Computed values

crystal	space group	functional	result
AlBiTe3	P21/m	r²SCAN+rVV10	average Bader charge of Bi 0.81 e; average Bader charge of Al 1.97 e; average Bader charge of Te -0.93 e
KPdUSe3	Cmcm	r²SCAN+rVV10	average Bader charge of K 0.82 e; average Bader charge of Pd -0.14 e; average Bader charge of U 1.93 e; average Bader charge of Se -0.87 e
Ag10Pd2Sr	Fmmm	r²SCAN	average Bader charge of Sr 1.45 e; average Bader charge of Pd -0.34 e; average Bader charge of Ag -0.08 e
RhNb2Si2	P4/mbm	r²SCAN	average Bader charge of Nb 1.09 e; average Bader charge of Rh -1.06 e; average Bader charge of Si -0.56 e
ScLaF6	Fm-3m	r²SCAN	average Bader charge of La 2.41 e; average Bader charge of Sc 2.28 e; average Bader charge of F -0.78 e
Co2TaB	P21/c	r²SCAN	average Bader charge of Ta 1.45 e; average Bader charge of Co -0.33 e; average Bader charge of B -0.78 e
NiMg2O3	Immm	r²SCAN+U	average Bader charge of Mg 1.75 e; average Bader charge of Ni 1.25 e; average Bader charge of O -1.58 e
BiMgTiP3O12	R3c	r²SCAN	average Bader charge of Bi 2.12 e; average Bader charge of Mg 1.79 e; average Bader charge of Ti 2.42 e; average Bader charge of P 3.88 e; average Bader charge of O -1.50 e
Y4TeSe3	P63/mmc	r²SCAN+rVV10	average Bader charge of Y 1.65 e; average Bader charge of Te -1.49 e; average Bader charge of Se -1.71 e
Al3Au2Ca	C2/m	r²SCAN	average Bader charge of Ca 1.43 e; average Bader charge of Au -2.97 e; average Bader charge of Al 1.50 e
Sn4In15Mg	P4/mmm	r²SCAN	average Bader charge of Mg 1.41 e; average Bader charge of In -0.05 e; average Bader charge of Sn -0.15 e
ZrCuAgSe3	P21/m	r²SCAN	average Bader charge of Ag 0.43 e; average Bader charge of Cu 0.32 e; average Bader charge of Zr 1.99 e; average Bader charge of Se -0.92 e
HfZr4Co5	P4/mmm	r²SCAN	average Bader charge of Hf 1.36 e; average Bader charge of Zr 1.36 e; average Bader charge of Co -1.36 e
Cu4NiS4	I-42m	r²SCAN	average Bader charge of Cu 0.61 e; average Bader charge of Ni 0.57 e; average Bader charge of S -0.75 e
Pd2Ni6Fe	C2/m	r²SCAN	average Bader charge of Fe 0.66 e; average Bader charge of Ni 0.04 e; average Bader charge of Pd -0.44 e
PtCaP2O7	Imma	r²SCAN	average Bader charge of Ca 1.71 e; average Bader charge of Pt 0.93 e; average Bader charge of P 3.87 e; average Bader charge of O -1.48 e